Simulation summary

wurtzite Al0.67Sc0.33N with 8.33% Gd on the cation sublattice, zero pressure, one Al28Sc16Gd4N48 SQS by DFT-HSE06 (remark: the same calculation in r2SCAN+rVV10 missed its lab check) -> electromechanical coupling kt² 20.5 %
amorphous Al2O3 with 7.2 OH per nm², Br atom (bonded to Si; Br-Si 2.21 Å; one of 2 alike) of intact adsorbed SiBr4, coverage 0.90 per nm² by r2SCAN ΔSCF on r2SCAN+rVV10 geometries (remark: not checked against measurements; one small patch, and a learned potential made the glass; the surface is metastable, as it has a lower form; at best metastable, as a reacted form is lower) -> core-level Br 3d5/2 binding-energy shift (relative to Br bonded to Si in gaseous SiBr4) -1.93 eV, initial-state part of the Br 3d5/2 shift (relative to Br bonded to Si in gaseous SiBr4) -1.14 eV, final-state (screening) part of the Br 3d5/2 shift (relative to Br bonded to Si in gaseous SiBr4) -0.79 eV
unpassivated NiO(100) surface, reaction Ni(Me2amd)2* + 2 H* (on O) → Ni vacancy holding 2 H + Ni(Me2amd)2(g) (Me2amd = N,N'-dimethylacetamidinate) at a top Ni atom (originally bonded to 5 O), 1.38 nm² surface cell by rev-vdW-DF2//r2SCAN+rVV10 (remark: not checked against measurements; crowded by its periodic images) -> desorption energy of the etch product 2.58 eV
polar tetragonal (P4mm) PbTiO3(001) slab between the (001) faces of two short-circuited platinum electrodes, 17 cation planes with PbO outermost, ε_biaxial = -1%, Pt in the fcc structure strained to the film's in-plane cell, sharp-interface monodomain model by RPBE on r2SCAN+rVV10 geometries (remark: not checked against measurements) -> out-of-plane electric field in the film (negative if it opposes the polarization) -1.2 MV/cm
(OH + H)/Si(100)-(2×1) (one pair per dimer, all OH on one side of the row), surface O atom (bonded to H and Si, and to Hf of the adsorbate; donating an H bond to O; level with the adsorbate-free surface's top heavy atom) beside intact adsorbed HfI4, coverage = 0.85/nm2 by r2SCAN+rVV10 -> bond length O-H 1.00 Å, bond length O-Si 1.77 Å, bond length O-Hf (to the adsorbate) 2.17 Å, hydrogen-bond length from H to its acceptor (donated to O) 1.78 Å
gas-phase reaction Se(OMe)2 + H2O → Se(OH)(OMe) + MeOH by transition-state theory on CCSD(T)//PBE0-D3(BJ) (remark: not checked against measurements; the barrier from the reactants' complex may be much higher) -> log10 of the rate per molecule in s⁻¹ under 100 Pa of the co-reactant (200 °C) -11.5, log10 of the rate per molecule in s⁻¹ under 100 Pa of the co-reactant (300 °C) -9.0, log10 of the rate per molecule in s⁻¹ under 100 Pa of the co-reactant (400 °C) -7.3
HfAl (space group #63), Hf randomly substituted for Al, defect-to-lattice-site ratio 6.2:100, corresponding to 12% of the aluminum positions by DFT-PBEsol -> density 9.83 g/cm³, volume change from the perfect crystal with as many sites (uncertain by 0.5 points or more) 2.6 %
dissociative (e,2e) reaction of gas-phase BFI2 leading to neutral BFI and the I⁺ ion by r2SCAN-D4//ωB97X-D3(BJ) (remark: not checked against measurements) -> thermochemical threshold energy at 0 K 13.67 eV
the reaction CH3OH* → CH2OH* + H* on Al-terminated Al3Ta(110) by harmonic transition-state theory on optB88-vdW//rev-vdW-DF2 (remark: the same calculation in rev-vdW-DF2 missed its lab check on barriers) -> log10 of the forward rate constant in s⁻¹ (200 °C) -4.1, log10 of the forward rate constant in s⁻¹ (300 °C) -1.3, log10 of the forward rate constant in s⁻¹ (400 °C) 0.7, log10 of the reaction probability per collision from the gas (300 °C) -11.2
β-Ga2O3 (C2/m) containing Zr_Ga defects at 9.5×10²⁰ cm⁻³ (2.5% of all Ga sites), neutral dopant in a periodic supercell, site coordinated by 6 O, undoped r2SCAN lattice parameters, without SOC by LAK on r2SCAN geometries (remark: not checked against measurements) -> shift of the valence band edge on doping (aligned at the host's cores) -0.040 eV, spectral weight kept by the valence band edge 96 %, share of the valence band edge on Zr 0.0 %, shift of the conduction band edge on doping (aligned at the host's cores) 0.045 eV, spectral weight kept by the conduction band edge 97 %, share of the conduction band edge on Zr 0.6 %
interstitial H at the interfaces of Si3N4 on both polar surfaces of Al0.25Ga0.75N, in Al0.25Ga0.75N, 5.8 Å from interface 2 on its N face (000-1) facing Si3N4, relaxed with 1 N bond(s) at charge +1 and 3 Al bond(s) at charge -1 by DFT-HSE06 (remark: one site in one model; a metastable level; the H stays a proton, with its electrons on the stack's own atoms; its depth differs with its charge; this method missed its lab check) -> transition level above valence band of Al0.25Ga0.75N (0/-1) 1.86 eV, transition level below conduction band of Al0.25Ga0.75N (0/-1) 1.86 eV, transition level above valence band of amorphous Si3N4 (0/-1) 1.46 eV, transition level below conduction band of amorphous Si3N4 (0/-1) 2.99 eV
H interstitial in amorphous In-Ga-Zn-O (In:Ga:Zn = 1:1:2) by HSE06 (relaxed in HSE06) (remark: a learned potential made the glass; not checked against measurements; the RPA puts such levels lower in energy) -> standard deviation over samples of the transition level (+1/-1, between each charge's most stable site, counting only the hydride at -1) 0.12 eV
CH3C(O)CH2O adsorbed on Cu(111) by rev-vdW-DF2 (remark: this method missed its lab check) -> formation energy (against CH4(g), H2O(g) and H2(g)) 3.34 eV
the gas-phase reaction [AlH2(NEtMe)]2 → 2 AlH2(NEtMe) by ωB97M(2)//PBE0-D3(BJ) (remark: not checked against measurements) -> dissociation enthalpy at 298 K 229.8 kJ/mol
CaPd2P2 (space group #139), single-crystalline, specularity parameter p = 0, average over crystal orientations by RPBE + a Boltzmann size-effect model (remark: not checked against measurements; its bulk resistivity comes from a calculation that missed its lab check) -> square-wire resistivity at 295 K (5 nm wide) 56.6 μΩ cm, square-wire resistivity at 295 K (10 nm wide) 41.3 μΩ cm, square-wire resistivity at 295 K (20 nm wide) 33.6 μΩ cm, square-wire resistivity at 295 K (50 nm wide) 29.1 μΩ cm
amorphous In-Ga mixed oxide with a molar In-to-Ga ratio of 1:2, O atom (neighbours Ga at 1.83 Å (which has 4 O), In at 2.07 Å (4 O), In at 2.13 Å (6 O)), quenched sample no. 1, free of defects by HSE06 ΔSCF on r2SCAN geometries (remark: not checked against measurements; a learned potential made the glass) -> core-level O 1s binding-energy shift (relative to its element's mean in the defect-free film) 0.32 eV